Calculated properties

We ran r²SCAN+rVV10 on the band of the skeletal bend at N bonded to two C and Si (mixed with the skeletal bend at Si bonded to two C, N and O; one mode per cell) at the reacting site before the step O-H* + O-SiMe2(NMe2)* → (O)2SiMe2* + HNMe2 (earlier: SiMe2(NMe2)2 binds at O-H and loses NMe2 as HNMe2) on amorphous InGaZnO4 with 6.9 OH per nm² (1.2 nm² cell) (remark: not checked against measurements; one small patch, and a learned potential made the glass) and found that its IR intensity per cell with the field normal to the surface is 4.6 km/mol.
When the band of the scissor of BH2 bonded to two Ge (one mode per cell) at the reacting site after the step B2H6(g) → BH3* + BH3(g) (at two bonded surface atoms (bare Ge and bare Ge)) on otherwise H-passivated (110) surface of Ge (cell covering 1.4 square nanometres) is calculated with DFT-PBEsol (remark: not checked against measurements; the product may have lower forms), the IR intensity per cell with the field normal to the surface is 18 km/mol.
We ran rev-vdW-DF2 on the band of the O-H stretch of hydrogen-bonded OH bonded to Si (the lower in wavenumber of 2 such; one mode per cell) at the reacting site after the step O-H* + Hf(NMe2)4 → O-Hf(NMe2)3* + HNMe2 on (0001) face of beta-Si3N4 carrying 6.0 OH sites and 6.0 NH sites per nm² (cell covering 1.5 square nanometres) (remark: not checked against measurements; the product may have lower forms) and found that its IR intensity per cell with the field normal to the surface is 6.9 km/mol.
When the band of the symmetric Mo-C stretch of CH3 bonded to three Mo (one mode per cell) at the reacting site after the step AlMe2(OiPr) → AlMe(OiPr)* + Me* on clean Mo(110) (cell covering 1.1 square nanometres) is calculated with rev-vdW-DF2 (remark: not checked against measurements; the product may have lower forms), the IR intensity per cell with the field normal to the surface is 0.2 km/mol.
We ran r²SCAN+rVV10 on the band of the O-H stretch of hydrogen-bonded OH bonded to two Al (the lower in wavenumber of 2 such; one mode per cell) at the reacting site after the step O-H* + O-HfCl3* → (O)2HfCl2* + HCl (earlier: HfCl4 binds at O-H and loses Cl as HCl) on hydroxylated α-Al2O3(0001), with 15.3 bridging OH per nm² (1.4 nm² cell) (remark: not checked against measurements; the product may have lower forms) and found that its IR intensity per cell with the field normal to the surface is 96 km/mol.
When the band of the bend of SiH bonded to three Si (the lower in wavenumber of 2 such; 2 modes per cell) at the reacting site after the step Ge2H6(g) → GeH3* + GeH3* (at two bonded surface atoms (bare Si and bare Ge)) on otherwise H-passivated (110) surface of Si (cell covering 1.3 square nanometres) is calculated with DFT-PBEsol (remark: not checked against measurements; the product may have lower forms), the IR intensity per cell with the field normal to the surface is 0.8 km/mol.
We ran r²SCAN+rVV10 on the band of the antisymmetric Ir-C stretch of CH bonded to two C and Ir (mixed with the skeletal bend at CH bonded to two C and Ir; rock of CH2 bonded to two C; the higher in wavenumber of 2 such; 2 modes per cell) at the reacting site after the step O-H* + Ir(EtCp)(cod) → O-Ir(cod)* + EtCpH (cod = 1,5-cyclooctadiene) on α-cristobalite SiO2(101) with 4.9 single silanols per nm² (1.6 nm² cell) (remark: not checked against measurements; the product may have lower forms) and found that its IR intensity per cell with the field normal to the surface is 0.5 km/mol.
We ran DFT-PBEsol on the band of the skeletal bend at N bonded to two C and two Ir (mixed with the antisymmetric Ir-N stretch of N bonded to two C and two Ir; skeletal bend at Ir bonded to 9 Ir and N; the 2nd highest in wavenumber of 3 such; one mode per cell) at the reacting site before the step NMe2* + H* → HNMe2 (earlier: HNMe2 dissociates at a bond to H) on bare Ir(111) (1.0 nm² cell) (remark: not checked against measurements) and found that its IR intensity per cell with the field normal to the surface is 0.0 km/mol.
We ran DFT-PBEsol on the band of the rock of CH3 bonded to N (the 3rd highest in wavenumber of 4 such; one mode per cell) at the reacting site after the step SiMe3(NMe2) → SiMe3* + NMe2* on clean Cu(110) (cell covering 1.1 square nanometres) (remark: not checked against measurements; the product may have lower forms) and found that its IR intensity per cell with the field normal to the surface is 0.0 km/mol.
When the band of the rock of CH3 bonded to Si (the 3rd highest in wavenumber of 3 such; one mode per cell) at the reacting site after the step N-H* + SiMe3(NMe2) → N-SiMe3* + HNMe2 on NH2/H-terminated GaN(10-10) (one NH2 on each surface Ga, one H on each surface N) (cell covering 1.0 square nanometres) is calculated with rev-vdW-DF2 (remark: not checked against measurements; the product may have lower forms), the IR intensity per cell with the field normal to the surface is 0.5 km/mol.
When the band of the antisymmetric C-H stretch of CH3 bonded to N (the higher in wavenumber of 2 such; one mode per cell) at the reacting site after the step SiMe3(NMe2) → SiMe3* + NMe2* on Ru(0001) with hcp-site O at one-quarter-monolayer coverage in a (2×2) arrangement (cell covering 1.0 square nanometres) is calculated with r²SCAN+rVV10 (remark: not checked against measurements; the product may have lower forms), the IR intensity per cell with the field normal to the surface is 1.9 km/mol.
When the band of the skeletal bend at C bonded to Mo and O (mixed with the skeletal bend at Mo bonded to five C and O; the 2nd highest in wavenumber of 4 such; one mode per cell) at the reacting site after the step Mo(CO)6 → Mo(CO)5* + CO on hydroxylated monoclinic HfO2(-111), with 2.3 terminal OH and 2.3 bridging OH per nm² (1.3 nm² cell) is calculated with rev-vdW-DF2 (remark: not checked against measurements; the product may have lower forms), the IR intensity per cell with the field normal to the surface is 6.6 km/mol.
When the band of the Co-C stretch of C bonded to Co, O and three Rh (mixed with the skeletal bend at Rh bonded to C, O and 9 Rh; the lower in wavenumber of 2 such; one mode per cell) at the reacting site after the step CoCp(CO)2 → Co(C5H5)(CO)* + CO* on clean Rh(111) (cell covering 1.0 square nanometres) is calculated with rev-vdW-DF2 (remark: not checked against measurements; the product may have lower forms), the IR intensity per cell with the field normal to the surface is 2.9 km/mol.
When the band of the symmetric Mo-O stretch of O bonded to In and Mo (one mode per cell) at the reacting site after the step MoO2Cl2 → MoO2Cl* + Cl* on bare In2O3(111) (bixbyite, Ia-3) (cell covering 1.8 square nanometres) is calculated with rev-vdW-DF2 (remark: not checked against measurements; other bonds also changed, which the equation doesn't show; the product may have lower forms), the IR intensity per cell with the field normal to the surface is 93 km/mol.
We ran r²SCAN+rVV10 on the band of the Al-O stretch of OH bonded to Al (2 modes per cell) at the reacting site after the step O-H* + HfCl4 → O-HfCl3* + HCl on OH/H-terminated AlN(10-10) (one OH on each surface Al, one H on each surface N) (cell covering 0.9 square nanometres) (remark: not checked against measurements; the product may have lower forms) and found that its IR intensity per cell with the field normal to the surface is 21 km/mol.